Computed values

[PBEsol] C1 Ga2 Mn6 N1 (P4/mmm, #123): mean density of states in a window of roughly ±0.2 eV centred on E_F = 0.759 states/eV per atom, spin polarisation in the vicinity of the Fermi level = -34.38 %, largest single-site spin moment (m_max) = 1.169 Bohr magnetons
[LDA] ordered WZr0.5Ti0.5N2 (Pmm2, #25): mean density of states in a window of roughly ±0.2 eV centred on E_F = 0.483 states/eV per atom
[LDA] Ga2 Ge2 Te5 (P-3m1, #164): mean density of states in a window of roughly ±0.2 eV centred on E_F = 0.383 states/eV per atom, C11 = 61.09 GPa, C12 = 51.21 GPa, C13 = 29.81 GPa, C33 = 47.91 GPa, C44 = -1.73 GPa
[PBEsol] C2 Si1 V1 (P3m1, #156), +1.6% equibiaxial strain in (0001): mean density of states in a window of roughly ±0.2 eV centred on E_F = 0.392 states/eV per atom, strain energy E_s = 6.429 meV per atom, average in-plane stress (σ_xx + σ_yy)/2 (tensile > 0) = 6.065 GPa
[PBEsol] Ba2 Cu1 Hg1 O4 (P4/mmm, #123): mean density of states in a window of roughly ±0.2 eV centred on E_F = 0.088 states/eV per atom
[PBE] ordered W0.5Mo0.5N (Imm2, #44), ε_biax = +3.6% in the (001) plane, all other strains zero: mean density of states in a window of roughly ±0.2 eV centred on E_F = 0.606 states/eV per atom, Fermi-surface average of v_F = 5.176 10⁵ m/s, strain energy E_s = 65.87 meV per atom, average in-plane stress (σ_xx + σ_yy)/2 (tensile > 0) = 26.84 GPa
[PBEsol] Fe1 I2 Ni1 P2 (Pm, #6), under 6 GPa pressure: mean density of states in a window of roughly ±0.2 eV centred on E_F = 0.549 states/eV per atom
[revTPSS] MnP-type platinum monosilicide: mean density of states in a window of roughly ±0.2 eV centred on E_F = 0.231 states/eV per atom
[LDA] Co6 Mn1 Ni1 (P4/mmm, #123) (remark: doubtful): mean density of states in a window of roughly ±0.2 eV centred on E_F = 1.538 states/eV per atom, spin polarisation in the vicinity of the Fermi level = -12.68 %, largest single-site spin moment (m_max) = 1.624 Bohr magnetons
[LDA] Ag2 Cu1 Sn1 (P21/m, #11), +2.4% equibiaxial strain in (001) (remark: doubtful: the k-mesh, or the interpolation on it, may be too coarse): mean density of states in a window of roughly ±0.2 eV centred on E_F = 0.272 states/eV per atom
[r2SCAN] ordered Hf0.5Ti0.5GeSi (F222, #22), ε_biax = +2.4% in the (001) plane, all other strains zero: mean density of states in a window of roughly ±0.2 eV centred on E_F = 0.337 states/eV per atom, strain energy E_s = 15.18 meV per atom, average in-plane stress (σ_xx + σ_yy)/2 (tensile > 0) = 5.933 GPa
[PBEsol] ordered SnTe0.5SSe0.5, nanosheet: mean density of states in a window of roughly ±0.2 eV centred on E_F = 0.206 states/eV per atom
[PBE] Ni3 Pd1 Si4 (Pm, #6): mean density of states in a window of roughly ±0.2 eV centred on E_F = 0.282 states/eV per atom
[LDA] Ir1 Ni1 Si1 (F-43m, #216): mean density of states in a window of roughly ±0.2 eV centred on E_F = 0.772 states/eV per atom, Fermi-surface average of v_F = 3.774 10⁵ m/s
[vdW-DF-C09] Ni1 Pd1 Si2 (Pmn21, #31), -3% equibiaxial strain in (100): mean density of states in a window of roughly ±0.2 eV centred on E_F = 0.239 states/eV per atom
[r2SCAN] ordered W0.5Mo0.5Co3 (P-6m2, #187), under 10 GPa pressure: mean density of states in a window of roughly ±0.2 eV centred on E_F = 0.632 states/eV per atom, spin polarisation in the vicinity of the Fermi level = 14.92 %, largest single-site spin moment (m_max) = 0.624 Bohr magnetons
[PBE] titanium monosilicide (Cmmm, #65), +1.6% equibiaxial strain in (010): mean density of states in a window of roughly ±0.2 eV centred on E_F = 0.540 states/eV per atom, strain energy E_s = 3.717 meV per atom, average in-plane stress (σ_xx + σ_yy)/2 (tensile > 0) = 2.648 GPa
[PBEsol] Ag1 Cu1 Ti2 (P4mm, #99), +1.12% [001]/[100] shear strain: mean density of states in a window of roughly ±0.2 eV centred on E_F = 0.583 states/eV per atom, Fermi-surface average of v_F = 3.714 10⁵ m/s, strain energy E_s = 0.566 meV per atom, σ_shear = 1.055 GPa
[LAK] Cu1 O3 Pb2 (Immm, #71): mean density of states in a window of roughly ±0.2 eV centred on E_F = 0.130 states/eV per atom
[PBEsol] Zr3TaC4 (Pm-3m): mean density of states in a window of roughly ±0.2 eV centred on E_F = 0.214 states/eV per atom, VRH-averaged elastic modulus E = 466.5 GPa, C11 = 565.8 GPa, C12 = 112.3 GPa, C44 = 174.2 GPa
[PBEsol] Na1 Os1 S6 Sr2 (Fm-3m, #225), under 3 GPa pressure: mean density of states in a window of roughly ±0.2 eV centred on E_F = 0.804 states/eV per atom
[PBEsol] Co6 Ti1 W1 (P-6m2, #187): mean density of states in a window of roughly ±0.2 eV centred on E_F = 0.948 states/eV per atom
[PBE] Ba2 Ni1 O6 V1 (P4/mmm, #123): mean density of states in a window of roughly ±0.2 eV centred on E_F = 0.525 states/eV per atom, spin polarisation in the vicinity of the Fermi level = -74.75 %, largest single-site spin moment (m_max) = 0.972 Bohr magnetons
[PBE] Ca1 Mn1 Pb2 (I-4m2, #119), -1% equibiaxial strain in (001): mean density of states in a window of roughly ±0.2 eV centred on E_F = 0.667 states/eV per atom, largest single-site spin moment (m_max) = 3.669 Bohr magnetons, strain energy E_s = 0.931 meV per atom, average in-plane stress (σ_xx + σ_yy)/2 (tensile > 0) = -0.673 GPa